First-principles data

RuB2 (Pmmn), (100) surface, 11.4 Å film / DFT-PBEsol / work function φ: 5.12 eV
GeBiSbTe4 (R3m) / r2SCAN+rVV10 / direction-averaged hole mass m_h (harmonic mean): 0.131 m_e
TiSn3S7Se (Cm), sheet, 1 layer / DFT (LDA) (remark: doubtful: it includes the strain energy of another functional's geometry) / enthalpy of formation: -0.62 eV atom⁻¹
Hf2Zr2CN3 (P-3m1), neutral Zr vacancy, 32-atom cell / SCAN / density of states within about 0.4 eV of the Fermi energy: 0.234 states/eV per atom
CaZn2Sb2(11-20) surface (P-3m1), 4.4 Å film / DFT-PBEsol / surface formation energy: 0.50 J/m²
ordered BiSbS1.5Te1.5 (Cm) / PET-OMAD-S+D3(BJ) (machine-learned potential) / Voigt–Reuss–Hill shear modulus: 12.38 GPa / Hill-averaged Young's modulus: 33.65 GPa / ν_VRH: 0.359 / longitudinal acoustic velocity (polycrystalline average): 2.792 km s⁻¹ / S-wave velocity of the polycrystalline material: 1.308 km s⁻¹ / Debye temperature from elastic constants: 147.7 K
ordered Ga0.6Al0.4As0.6Sb0.4(100) surface (I-4m2), 6.3 Å film / SCAN (remark: doubtful: it includes the strain energy of another functional's geometry) / surface formation energy: 0.71 J/m²
α-cristobalite SiO2, substitutional Sb on the Si site, 25% Sb / DFT-PBE / lattice parameter a: 5.105 angstrom / c-axis lattice parameter: 7.761 angstrom / mean distance between the dopant and its 4 nearest neighbours: 2.007 angstrom / volume change per atom: 9.303 %
Na2Bi2S3O (Imm2) / DFT-PBE (remark: doubtful: the cell and its end members may not have kept one structure) / excess enthalpy over a mechanical mixture of I41/amd NaBiS2 and I41/amd NaBiO2: 85.53 meV per atom
chalcopyrite CuGaSe2 (I-42d), (110) surface, 5.9 Å film / DFT-PBEsol / mean NN distance: 2.366 angstrom / separation of the film's two opposite outermost atomic planes: 4.552 angstrom / closest atom–atom distance: 2.332 angstrom
Sn4Ge8SeS3Te8 (P3m1) / PBE0 (remark: doubtful: it includes the strain energy of another functional's geometry) / excess enthalpy over a mechanical mixture of P3m1 SnGe2SeTe2 and P3m1 SnGe2STe2: 0.421 meV per atom
Co3NiGeSi3 (R3), neutral Ge vacancy, 32-atom cell, from the pure elements / DFT-PBE (remark: doubtful: it includes the strain energy of another functional's geometry) / ΔE_f: 0.41 eV